Calculated properties

formula; symmetry; case; functional; remark; result
Al3NiTi2; -; thin (10-10)-oriented layer, about 9 Å thick (on the ordered crystal's own axes), with Pt for the outermost Al; WC; doubtful; WF 3.94 eV
NbZr3HfN5(110) surface; #107; 4.5 Å film; LDA; -; electronic DOS in a window of about ±0.2 eV centered on the Fermi energy 0.492 states/eV per atom
Al2CaSe4(100) surface; #97; 11.2 Å film; PET-MAD-S 1.6 (machine-learned potential); -; surface energy γ 0.19 J/m²
Ba2Sr2ZnHgBi4; Cm; -; PET-OMat-S+D3(BJ) (machine-learned potential); -; "polycrystalline transverse sound velocity 1.451 km/s; Debye temperature from elastic constants 146.7 K"
AlAg4Au; #65; -; r2SCAN; -; "cell length a 3.921 angstrom; b 12.76 angstrom; unit-cell edge length c 4.048 angstrom; calculated density 10.75 g/cm³; average nearest-neighbor distance 2.818 angstrom; shortest interatomic distance 2.818 angstrom"
SnPb4Se4Te; #8; -; HSE06; -; V/N 29.9 Å³/atom
SnFe3Ta2; #194; Sn-site In (InSn), 1 in 6; PBEsol; -; "electronic DOS in a window of about ±0.4 eV centered on the Fermi energy 0.983 states/eV per atom; spin polarization ratio near the Fermi energy 5.57 %; total magnetization of the cell 27.53 μ_B; highest spin moment of any atom 1.591 μ_B"
LaPdZn2Si; Imm2; (100) surface, 8.5 Å film; r2SCAN; -; calculated VBM–CBM gap 0.00 eV